DFT results

Formula & Space group & Functional & Magnetic moment per atom [μ_B/atom] \\
\hline
YScO2Te & Cmmm & HSE06 hybrid DFT & 0.00 \\
BeB2S4 & I-4 & r2SCAN meta-GGA & 0.00 \\